According to r2SCAN, Sc2O2Te (I4/mmm, #139) has a max. polar LO freq. of 602 cm-1.

At the r2SCAN level, BaSr2Hf2O7 (I4/mmm, #139) shows an electronic contribution to the dielectric constant of 3.99, an ε_ion of 42.3, an index of refraction of 2.00, an optical birefringence of 0.007, a normal-incidence reflectivity from ε∞ of 0.111 and an electronic polarizability volume of 21.4 Å³ per formula unit.

At the r2SCAN level, LiNi2P2 (I4/mmm, #139) shows a temperature coefficient of resistivity at 300 K of 0.39 % per K, a volume resistivity at 77 K of 2.7 μΩ cm, a resistivity of a 8 nm nanowire along the most favorable of the three axes at 300 K of 34 μΩ cm, a 300 K current-weighted mean free path of conduction electrons of 6.4 nm, a τ_Drude (300 K) of 11 fs and an electronic heat conductivity λe at 300 K by the Wiedemann–Franz–Lorenz law of 35 W/(m K).

At the r2SCAN level, Sr5Ag2O8 (I4/mmm) (at 600 K) shows an ω at 50% κph accumulation (100 nm grains) of 73 cm-1 and an ω at 90% κph accumulation (100 nm grains) of 429 cm-1.

At the PBEsol + spin-orbit coupling level, LaRhIr (Imma, #74) shows an intrinsic resistivity at 300 K of 66 μΩ cm.

According to r2SCAN, LaHfO2N (I212121, #24) has an effective e33 along the optimum direction of 0.53 C/m², a maximum d33 over all directions of 2.9 pC/N, a maximum shear piezoelectric response d_shear of 9.6 pC/N, a hydrostatic charge coefficient dh (absolute value) of 0.0 pC/N, an effective g33 along the optimum direction of 7.7 mV m/N and a largest electromechanical coupling k_t² of 0.2 %.

At the HSE06 + spin-orbit coupling level, electrons in YBi2O4Cl (P4/mmm) shows a S at carrier concentration 1e+18 cm⁻³ and T = 900 K of -494 uV/K, a S at carrier concentration 1e+19 cm⁻³ and T = 900 K of -298 uV/K and a S at carrier concentration 1e+20 cm⁻³ and T = 900 K of -126 uV/K.

In the lab, Li3AlN2 (Ia-3) shows a density of 2.33 g/cm³ (antifluorite type). According to r2SCAN, Li3AlN2 (Ia-3, #206) has an energy above hull (E_hull) of 0.0 meV per atom, a cohesive energy (E_coh) of 3.98 eV per atom and a calculated density of 2.41 g/cm^3.

At the r2SCAN level, RaZnAsF (P4/nmm, #129) (at T = 300 K) shows a phonon frequency below which 50% of the heat is carried of 44 cm-1 and a phonon frequency below which 90% of the heat is carried of 105 cm-1.

According to r2SCAN, WC-type MoN (P-6m2) has a frequency of the strongest Raman-active phonon of 506 cm-1.

At the r²SCAN+rVV10 level, Cs3SbS3 (P213, #198) shows a Cs RMS displacement per axis at 0 K of 0.053 Å, a Sb RMS displacement per axis at 0 K of 0.050 Å and a S RMS displacement per axis at 0 K of 0.066 Å.

At the r²SCAN + spin-orbit coupling level, positive charge carriers (holes) in AlAsS3 (C2/m, #12) (remark: The undoped crystal's own electrons and holes change the coefficient by 10 μV/K or more up to 10¹⁸ per cm³ at 900 K, and the second set's often at heavier doping and lower temperature too. Those values hang on the gap, and on giving electrons and holes the same relaxation time. r2SCAN usually makes a gap too narrow. HSE06 gives these bands a gap of 1.98 eV) shows a S at carrier concentration 1e+18 cm⁻³ and T = 900 K of 727 uV/K, a S at carrier concentration 1e+19 cm⁻³ and T = 900 K of 548 uV/K, a S at carrier concentration 1e+20 cm⁻³ and T = 900 K of 350 uV/K and a S at carrier concentration 1e+21 cm⁻³ and T = 900 K of 154 uV/K.

According to r2SCAN, ordered PtSe0.25S0.75 (P-4m2, #115) has a thermal-expansion term (dE_g/dT)_TE at 300 K of -0.05 meV/K, a ΔEg from zero-point lattice expansion of -16 meV and a band gap shift at 300 K due to zero-point and thermal lattice expansion of -24 meV.

At the r²SCAN+U level, SrFe3(PO4)3 (Imma, #74) shows a Sr RMS displacement per axis at 0 K of 0.043 Å, a Fe RMS displacement per axis at 0 K of 0.041 Å, a P RMS displacement per axis at 0 K of 0.039 Å and an O RMS displacement per axis at 0 K of 0.056 Å.

According to r²SCAN+rVV10, ordered Hf0.5Zr0.5Se0.5S2.5 (Pm, #6) has an average vibrational frequency of the hafnium atoms of 129 cm-1, an average vibrational frequency of the zirconium atoms of 192 cm-1, an average vibrational frequency of the selenium atoms of 146 cm-1 and an average vibrational frequency of the sulfur atoms of 261 cm-1.

At the HSE06 + spin-orbit coupling level, positive charge carriers (holes) in CaAg6F8 (R-3, #148) (remark: The holes are so heavy that they may hop rather than move in bands, which the calculation assumes) shows a S at carrier concentration 1e+18 cm⁻³ and T = 300 K of 788 uV/K, a S at carrier concentration 1e+19 cm⁻³ and T = 300 K of 590 uV/K, a S at carrier concentration 1e+20 cm⁻³ and T = 300 K of 391 uV/K and a S at carrier concentration 1e+21 cm⁻³ and T = 300 K of 192 uV/K.